Computed values

r²SCAN gives LaPb (I41/amd) a mean atomic volume of 32 Å^3/atom.